Computed values

compound & space group & case & method & film refractive index at 313 nm & Im(ñ) of the film at 313 nm \\
\hline
Cu2CdO4 & I41/a & gap: HSE06, wavelength: 313, period: 100, width: 30, height: 150 & r2SCAN+U with the gap of HSE06, with independent particles & 2.92 & 2.37 \\